{"formula": "gaseous La(OiPr)3", "xc": "PBE0-D3(BJ)", "coordination bond length La-O, central atom to ligand [Å]": 2.140, "intrinsic atomic orbital charge on the central La [e]": 1.22, "Bader charge of the central La atom [e]": 2.14}
{"formula": "gaseous LaOBr⁺", "case": "doublet, cation of: bromooxolanthanum", "xc": "ωB97X-D3(BJ)", "internuclear separation R(La–O) [Å]": 2.140, "internuclear separation R(La–Br) [Å]": 2.621, "θ_Br-La-O [deg]": 108}
{"formula": "gaseous La(OMe)2⁻", "case": "singlet, anion of: dimethoxolanthanum", "xc": "ωB97X-D3(BJ)", "distance between the central La atom and a coordinating O atom [Å]": 2.187, "angle O-La-O [deg]": 113}